First-principles data

r²SCAN+rVV10 predicts that UH2Br in R-3m has an electron effective mass of 1.60 m_e.